stannic sulfide (space group Fd-3m) by GGA-PBEsol -> hole mass (harmonic mean over directions) 0.799 m_e
ordered In$_{0.5}$Al$_{0.5}$As$_{0.5}$Sb$_{0.5}$ (space group P4/mmm), lattice fixed to that of InGaAsSb by optB88-vdW -> density of states within about 0.2 eV of the Fermi level 0.618 states/eV per atom, mean Fermi velocity 6.743 10⁵ m/s
Co$_2$InAg$_3$Ru$_4$ (space group Amm2) by r²SCAN+rVV10 -> density of states within about 0.2 eV of the Fermi level 0.656 states/eV per atom, spin polarisation near the Fermi level -14.83 %, largest spin moment on one atom 2.154 μB
TiCoPtZn (space group F-43m), lattice fixed to that of TiCoNiZn by r²SCAN -> elastic Debye temperature 407.9 K
Sc2S2Te (space group Immm) by HSE -> calculated smallest direct gap 2.175 eV
Ba4CoAu (space group C2/m) by r²SCAN -> bulk modulus 12 GPa
C5H4N2O2 (space group P21/m) by DD-RSH-CAM -> calculated smallest direct gap 6.646 eV
TlAlPo$_2$ (space group I4/mcm), (001) plane strained biaxially by +1.5% by HSE -> calculated smallest direct gap 0.766 eV, median energy of the optical transitions 3.681 eV, energy relative to the unstrained cell 2.156 meV/atom, mean in-plane stress, positive in tension 0.662 GPa
ordered Mg$_{0.25}$Hg$_{0.75}$S$_{0.5}$Se$_{0.5}$ (space group R3m) by M08-HX -> calculated smallest direct gap 2.834 eV
SrPb2Se3 (space group Immm) by PET-OMAD-S (machine-learned potential) -> bulk modulus 46 GPa
TaNiGa (space group P-62m), +1% biaxial strain in the (0001) plane by r²SCAN -> volume 14 Å³ per atom
CoPd$_2$ (space group C2/m), spin-unpolarized by LAK -> density of states within about 0.2 eV of the Fermi level 1.842 states/eV per atom
MgNa$_2$SnSe$_4$ (space group I-4) by HSE (remark: doubtful: it relaxed to a cell whose proportions differ from the given one's by over 8%) -> formation energy -1.0 eV per atom
MgHg4S3Se2 (space group R3m) by MACE-MPA-0 (machine-learned potential) -> shear modulus (Hill average) 14.14 GPa, Young's modulus (Hill average) 38.42 GPa, elastic constant C11 68.95 GPa, elastic constant C12 34.88 GPa, elastic constant C13 30.49 GPa, elastic constant C33 78.25 GPa
Y$_5$ScNi$_2$Zn$_4$ (space group C2/m), (001)-plane biaxial strain: +3%, cell clamped out of plane by r²SCAN+rVV10+SOC -> calculated band gap 0.0 eV
tetrafluorogermane (space group C2/c), (010) plane strained biaxially by +3% by DD-r²SCANH -> calculated smallest direct gap 13.30 eV
C$_{34}$H$_{20}$F$_4$O$_2$ (space group P-1) by rVV10 (remark: doubtful) -> electron effective mass 2.82 electron masses
Ag$_2$TeBr$_6$ (space group R-3), R3 site ordering, fraction of unlike pairs = 33% by r²SCAN+D3(BJ) -> density 5.579 g/cm³, mean distance to the nearest neighbour 2.826 Å, lattice constant a 7.212 Å, lattice constant c 32.62 Å
Y$_3$ScO$_6$ (space group R-3) by LDA (remark: doubtful: it includes the strain energy of another functional's geometry) -> formation energy -4.0 eV per atom
Zr$_3$Ti$_3$Sn$_2$Ge (space group P-62m) by GGA-PBEsol (remark: without LO-TO splitting) -> highest zone-center phonon 302 cm⁻¹
Mn$_2$Zn$_5$Ga (space group Pbam) by PET-OMat-S (machine-learned potential) -> shear modulus (Hill average) 45.20 GPa, Young's modulus (Hill average) 90.97 GPa, Poisson's ratio (Hill average) 0.006, longitudinal speed of sound in a polycrystal 3.456 km/s, transverse speed of sound in a polycrystal 2.436 km/s, elastic Debye temperature 328.0 K
Zr$_3$SiP (space group Cmcm) by HSEsol -> density of states within about 0.2 eV of the Fermi level 0.490 states/eV per atom
HfAgSiAs (space group P4/nmm) by r²SCAN -> density of states within about 0.2 eV of the Fermi level 0.188 states/eV per atom
HfCoSi (space group Pnma) by r²SCAN -> density of states within about 0.4 eV of the Fermi level 0.639 states/eV per atom
anosovite-type tritantalum pentanitride by HSE -> calculated smallest direct gap 2.440 eV
Zr$_2$IrCo (space group R-3m), lattice fixed to that of Ti$_2$IrCo by OFR2 -> density of states within about 0.4 eV of the Fermi level 0.613 states/eV per atom, largest spin moment on one atom 1.008 μB
Co$_2$AgCu (space group P4mm) by r²SCAN -> lattice constant a 2.638 Å, lattice constant c 7.297 Å, density 9.457 g/cm³, mean distance to the nearest neighbour 2.500 Å
Au$_2$ZnSiSe$_4$ (space group Pmn2$_1$), -3% [001] uniaxial strain by MACE-MPA-0+D3(BJ) (machine-learned potential) -> volume 23 Å³ per atom
Li7Ni2 (space group P-31m), on the lattice of Li7Au2 by HSE -> density of states within about 0.2 eV of the Fermi level 0.378 states/eV per atom
ordered In$_{0.5}$Al$_{0.5}$Te (space group Cm) by LAK (remark: doubtful: it includes the strain energy of another functional's geometry) -> formation energy -0.4 eV per atom
K$_2$CuCoH$_6$ (space group P-3m1) by HSE (remark: without LO-TO splitting) -> highest zone-center phonon 1728 cm⁻¹
ScIn2SiS2 (space group C2/c) by LDA -> density of states within about 0.4 eV of the Fermi level 0.265 states/eV per atom